Simulation summary

Q: What does DFT-r2SCAN give for a neutral Co-on-Y antisite (next to 8 Ni) in Y3CoNi2 (space group P4/mmm) (24-atom cell, from the pure elements) (remark: doubtful: it includes the strain energy of another functional's geometry)?
A: The defect formation energy is 1.6 eV.

Q: What does r²SCAN+SOC give for HfMoGa6 (space group No. 123)?
A: The density of electronic states g(E) within roughly 0.4 eV on either side of the Fermi level is 0.376 states/eV per atom.

Task: estimate the TM result for neutral Mg on the Ir site (site 2 of 2) in Mg3Ir2ZnSi2 (space group No. 156) (32-atom cell).
Answer: density of electronic states g(E) within roughly 0.4 eV on either side of the Fermi level 0.206 states/eV per atom

Q: What does DFT-HSE06 give for a (0 1 0)-oriented MgPdGa surface (space group No. 62) (6.3 Å film)?
A: The vacuum work function is 4.0 eV.

Q: What does DFT-HSE06 give for a neutral Nb monovacancy in L21 NbCo2Al (32-atom cell, from the pure elements) (remark: doubtful: it includes the strain energy of another functional's geometry)?
A: The defect formation energy is 5.1 eV.

Q: What does DFT-r2SCAN give for TiS3 (space group No. 11) (remark: doubtful: it includes the strain energy of another functional's geometry)?
A: The formation energy per atom is -1.1 eV/atom.

Task: estimate the DFT-HSE06 result for Ta4Nb2VC7 (space group R3m).
Answer: density of electronic states g(E) within roughly 0.4 eV on either side of the Fermi level 0.288 states/eV per atom

Q: What does r²SCAN+D3(BJ) give for In2PbGeTe2 (space group Cm)?
A: The atomic volume is 35 A^3/atom.

Q: What does SCAN give for TiFe2Zn20 (space group Fd-3m)?
A: The density of electronic states g(E) within roughly 0.4 eV on either side of the Fermi level is 0.310 states/eV per atom.

Q: What does DFT-r2SCAN give for a (1 0 0)-oriented TlHfS2Cl surface (space group No. 11) (16.0 Å film)?
A: The E_vac − E_VBM is 5.9 eV.

Task: estimate the PET-OMat-S (machine-learned potential) result for HfZr2Cr2N5 (space group C2/m).
Answer: atomic volume 11 A^3/atom

Q: What does DFT-PBEsol give for a (0001)-oriented TaRh3 surface (space group No. 194) (4.4 Å film)?
A: The vacuum work function is 5.0 eV.

Q: What does DFT-r2SCAN give for neutral interstitial Al in ordered In0.5Al0.5S (space group No. 140) (32-atom cell)?
A: The density of electronic states g(E) within roughly 0.4 eV on either side of the Fermi level is 0.103 states/eV per atom.

Q: What does MS-PBEl give for Na substituting for Mg in K2MgC2O6 (space group R-3m) (1 in 4) (remark: doubtful: it includes the strain energy of another functional's geometry)?
A: The ΔE_sub is 3.1 eV.

Task: estimate the WC result for a (0 0 1)-oriented OsGa2 surface (space group No. 70) (4.3 Å film) (remark: doubtful: it includes the strain energy of another functional's geometry).
Answer: surface formation energy 1.9 J m⁻²

Q: What does HSE03 give for BaMn2As2O (space group P4/mmm)?
A: The largest on-site spin moment is 3.803 Bohr magnetons.